Simulation summary

Within HSE, Pb₅Te₄Se (space group #139) is found to have a computed band gap of 0.86 eV.
BiRhGeO6 (space group P-31c) was studied in HSE, where its computed band gap equals 0.55 eV.